HSE06 predicts that tetrasodium silicate in P-42_1c has a computed direct gap Eg^dir of 5.10 eV.
HSE06 gives Cd5O8H6 in R-3m a computed direct gap Eg^dir of 2.15 eV.